Simulation summary

| crystal | symmetry | case | measured | theory | remark | heat of formation [eV atom⁻¹] |
|---|---|---|---|---|---|---|
| tetragonal Cd2 S2 Se1 Zn1 | I4mm | - | - | DFT (r2SCAN) | - | -0.62 |
| cubic Cr1 Mn1 Mo2 | Fm$\bar{3}$m | - | - | SevenNet-l3i5 (machine-learned potential) | - | 0.04 |
| orthorhombic Ga1 Pb1 Pt10 | Pmmm | - | - | PET-MAD-S 1.6 (machine-learned potential) | - | -0.18 |
| Sc2Ti2O7 | Fd-3m | - | - | MACE-MPA-0 (machine-learned potential) | - | -3.34 |
| orthorhombic Nb2 Re1 Se8 W1 | Pmm2 | - | - | DFT (r2SCAN) | doubtful: it includes the strain energy of another functional's geometry | -0.69 |
| trigonal Ba1 Bi1 O6 Pt1 | P$\bar{3}$1m | - | - | DFT (r2SCAN) | - | -1.32 |
| trigonal Se8 Te2 W5 | P3m1 | - | - | rMS-RPBEl | doubtful: it includes the strain energy of another functional's geometry | -0.11 |
| rhombohedral As1 Cd2 Cl1 | R3m | - | - | PET-OMAD-S (machine-learned potential) | - | -0.33 |
| tetragonal Ag4 Mo1 | I4/m | - | - | DFT (PBEsol) | - | 0.49 |
| cubic B1 Ir3 La1 | Pm$\bar{3}$m | - | - | mBEEF | doubtful: it includes the strain energy of another functional's geometry | -0.40 |
| tetragonal Al1 Ga2 Mn5 | I4/mmm | - | - | hybrid DFT (HSE06) | not the ground state; doubtful: it includes the strain energy of another functional's geometry | 0.28 |
| K2TlInSb2 | Cm | - | - | DFT (r2SCAN) | - | -0.43 |
| monoclinic Al2 Ga2 N1 P3 | Cm | - | - | SCAN+rVV10 | doubtful: it includes the strain energy of another functional's geometry | -0.62 |
| orthorhombic As2 Fe1 V1 | Pmc2$_{1}$ | - | - | hybrid DFT (HSE06) | - | -0.37 |
| rhombohedral Al7 Cd2 Y3 | R$\bar{3}$m | - | - | DFT (LDA) | doubtful: it includes the strain energy of another functional's geometry | -0.40 |
| monoclinic Cl1 F5 Rb3 Rh1 | Cm | - | - | PET-MAD-S 1.6 (machine-learned potential) | - | -2.45 |
| tetragonal Mn1 Pt5 Sb1 | P4/mmm | - | - | DFT (LDA) | - | -0.25 |
| rhombohedral Al3 As2 In1 Sb2 | R3m | - | - | DFT (r2SCAN) | - | -0.34 |
| cubic Fe3 La1 O4 | Pm$\bar{3}$n | - | - | TM | - | -1.61 |
| tetragonal Ag4 Ba1 Mg2 | I4/mmm | - | - | TM | - | -0.14 |
| orthorhombic B4 Mn1 Ta3 | Pmm2 | - | - | MACE-MPA-0 (machine-learned potential) | - | -0.69 |
| hexagonal Sb1 U1 | P6$_{3}$/mmc | wurtzite-type initial configuration | Sb1 U1 (Fm-3m): formation enthalpy = -139 kJ/mol (298.15 K, direct reaction calorimetry) | MS0 | - | 0.48 |
| tetragonal N1 Ti1 V2 | P4/nmm | - | - | r2SCAN+SOC | - | -1.00 |
| ZrMo3 | Immm | - | - | MACE-MPA-0 (machine-learned potential) | - | -0.02 |